First-principles data

Ru-site vacancy in a-Ru80P20, averaged over sites; r2SCAN meta-GGA (remark: not checked against measurements; a learned potential made the glass; sites were chosen for an easy hop of the host's atom); barrier for a neighbouring Ru atom to hop in 0.98 eV
Ru-site vacancy in a-Ru72B28, averaged over sites; PBEsol on r2SCAN geometries (remark: not checked against measurements; a learned potential made the glass; sites were chosen for an easy hop of the host's atom); barrier for a neighbouring Ru atom to hop in 0.77 eV